DFT results

* tetragonal Ga₂GeS in I-42d, tetragonal: r2SCAN+rVV10 bulk modulus 67 GPa
* monoclinic ZnMgSi₂N₄ in Pc, monoclinic: r2SCAN+rVV10 net moment 0.00 μB/atom